With RPA@r2SCAN, we obtain for Zr2CoNiSi2 (R-3m) an energy of formation of -0.2 eV/atom.
With GGA-PBEsol, we obtain for Y3Pt4As4 (No. 71) an energy of formation of -1.0 eV/atom.
Calculations on EuNi2Ga (No. 194) with r²SCAN yield an energy of formation of -0.4 eV/atom.
Calculations on C2H9N4O4P (No. 9) with mBEEF (remark: doubtful: it includes the strain energy of another functional's geometry) yield an energy of formation of -0.8 eV/atom.